Simulation summary

Crystal, Space group, System, Theory, Result
α-Zn₃(PO₄)₂, -, -, DFT (r2SCAN), magnetic moment 0.00 μB/atom
Bi2W3O10(TeO3)2, C2/c, (10-1) surface, DFT (r2SCAN), surface energy per unit area 0.39 J m⁻²
monoclinic Ba₃Ca₂Si₂N₆, C2/c, -, hybrid DFT (HSE06), volume 17.1 Å³/atom
cubic Fe₇Os, Im3̄m, -, DFT (r2SCAN), volume 12.2 Å³/atom
tetragonal ZnBeO₂, I4̄2d, -, r2SCAN+rVV10, "electron DOS mass 0.38 m_e; m*_DOS,h 2.11 m_e; closest approach in energy of the next band to the lowest conduction band in the vicinity of the CBM 2.86 eV; lightest principal electron mass 0.38 m_e; maximum directional electron effective mass 0.40 m_e; abs(E_c↑ − E_c↓) 0.00 eV"
hcp Cd, P6₃/mmc, -, DFT (PBEsol), magnetic moment 0.00 μB/atom
monoclinic Rb₃InO₃(100) surface, P2₁/c, -, DFT (r2SCAN), surface energy per unit area 0.27 J m⁻²
monoclinic Pb₂CoWO₆(101̄) surface, C2/m, -, r2SCAN+rVV10, χ (semilocal DFT) 4.15 eV; ionization potential (semilocal DFT) 5.04 eV
G-phase Hf₆Co₁₆Ge₇, -, -, DFT (r2SCAN), heat of formation -0.39 eV per atom
tetragonal USbTe, P4/nmm, -, r2SCAN+rVV10, density 9.35 g/cm^3; energy relative to competing phases -136 meV per atom; crystal binding energy relative to isolated atoms 4.70 eV per atom; N(E_F) 0.64 per eV per atom
TeSeO4, Cc, -, "derived from HSE06, and from the study of self-trapping (r2SCAN+rVV10, with the carrier's self-interaction removed), with any spin-orbit correction", "calculated conduction band minimum relative to the small hole polaron level, with any spin-orbit correction to E_g 2.73 eV"
trigonal Hf₂C, P3̄m1, H interstitial defect (Hᵢ), DFT (r2SCAN), binding energy E_b of one inserted H atom 1.17 eV; volume change on inserting one H atom 1.1 Å^3; net spin moment change of the simulation cell after inserting one hydrogen atom 0.00 μ_B
Zn2SnS4, I-42m, (101) surface, DFT (r2SCAN), surface energy per unit area 0.38 J m⁻²
Ca3TeO6, P21/c, -, DFT (r2SCAN), bulk modulus B_0 126 GPa
orthorhombic CoAl₄, Cmmm, "neutral Co vacancy (V_Co), cobalt chemical potential at its upper limit", DFT (r2SCAN), defect formation enthalpy ΔH_f 2.11 eV
tetragonal TaPd(001) surface, P4/nmm, -, DFT (PBEsol), work function φ 4.98 eV